## amorphous InGaZnO4, Ga atom (bonded to 4 O; 3.43 Å from the defect) at interstitial H (charge -1; as a hydroxyl; nearest metals Zn at 2.2 Å, Zn at 2.4 Å, In at 2.8 Å, Ga at 2.9 Å and Zn at 3.1 Å)
HSE06 on r2SCAN geometries results
remark: such values missed their lab check; a learned potential made the glass; metals trap two of the electrons, and in HSE06 such forms are almost never as stable as charge +1; includes a lasting rearrangement of the glass
quadrupole interaction constant C_Q of the ⁷¹Ga nucleus: -14.3 MHz

## a-In-Ga-O (cation ratio In:Ga = 2:1), Ga atom (bonded to 4 O at 1.81 to 1.88 Å) (the lower in coupling of 2 such), sample 1, generated by quenching, no defect introduced
r2SCAN with semicore states results
remark: such values missed their lab check; a learned potential made the glass
quadrupole interaction constant C_Q of the ⁷¹Ga nucleus: 18.7 MHz

## amorphous In-Ga-Zn-O (In:Ga:Zn = 1:1:2), Ga atom (bonded to 4 O at 1.83 to 1.85 Å), sample 3, generated by quenching, no defect introduced
r²SCAN results
remark: such values missed their lab check; a learned potential made the glass
quadrupole interaction constant C_Q of the ⁷¹Ga nucleus: 6.2 MHz
asymmetry ηQ of the quadrupole coupling tensor: 0.54

## amorphous Ga2O3, Ga atom (neighbours O at 1.83, 1.86, 1.88 and 1.95 Å; nearest metal Ga at 3.00 Å; 1.92 Å from the defect) at an O vacancy (charge +2; the missing O was bonded to 4 Ga; nearest metals Ga at 1.9 Å, Ga at 2.1 Å, Ga at 2.4 Å, Ga at 2.6 Å and Ga at 3.1 Å)
r²SCAN results
remark: such values missed their lab check; a learned potential made the glass
quadrupole interaction constant C_Q of the ⁷¹Ga nucleus: -25.0 MHz
asymmetry ηQ of the quadrupole coupling tensor: 0.67

## amorphous In-Ga-Zn-O (In:Ga:Zn = 1:3:2), Ga atom (bonded to 4 O; to 5 O without the defect; 3.84 Å from the defect) at an O vacancy (charge +2; the missing O was bonded to 2 In, 1 Ga and 1 Zn; nearest metals Ga at 2.1 Å, In at 2.3 Å, Zn at 2.5 Å, In at 2.7 Å and Ga at 3.6 Å)
HSE06 on r2SCAN geometries results
remark: such values missed their lab check; a learned potential made the glass; includes a lasting rearrangement of the glass
quadrupole interaction constant C_Q of the ⁷¹Ga nucleus: 19.9 MHz

## amorphous In-Ga-Zn-O (In:Ga:Zn = 1:3:6), Ga atom (neighbours O at 1.82, 1.87, 1.92 and 2.06 Å; H at 1.71 Å; nearest metal Zn at 2.92 Å; 1.71 Å from the defect) at interstitial H (charge -1; as H on metal; nearest metals Ga at 1.7 Å, Zn at 1.8 Å, Ga at 2.2 Å, Ga at 2.6 Å and In at 3.5 Å)
r²SCAN results
remark: such values missed their lab check; a learned potential made the glass; usually not the lowest form at this charge
quadrupole interaction constant C_Q of the ⁷¹Ga nucleus: 13.5 MHz
asymmetry ηQ of the quadrupole coupling tensor: 0.84

## a-Ga-Zn-O (cation ratio Ga:Zn = 2:1), Ga atom (bonded to 4 O at 1.81 to 1.88 Å), sample 2, generated by quenching, no defect introduced
HSE06 on r2SCAN geometries results
remark: such values missed their lab check; a learned potential made the glass
quadrupole interaction constant C_Q of the ⁷¹Ga nucleus: -15.3 MHz

## amorphous In-Ga oxide (In:Ga = 1:1), Ga atom (bonded to 4 O; 3.34 Å from the defect) at interstitial H (charge -1; as a hydroxyl; nearest metals Ga at 2.6 Å, In at 2.6 Å, In at 2.6 Å, In at 2.7 Å and In at 3.2 Å)
HSE06 on r2SCAN geometries results
remark: such values missed their lab check; a learned potential made the glass; it may ionize in a larger cell; metals trap two of the electrons, and in HSE06 such forms are almost never as stable as charge +1
quadrupole interaction constant C_Q of the ⁷¹Ga nucleus: -21.5 MHz

## amorphous In-Ga-Zn-O (In:Ga:Zn = 1:2:1), Ga atom (bonded to 4 O at 1.82 to 1.89 Å), sample 3, generated by quenching, no defect introduced
HSE06 on r2SCAN geometries results
remark: such values missed their lab check; a learned potential made the glass
quadrupole interaction constant C_Q of the ⁷¹Ga nucleus: 37.3 MHz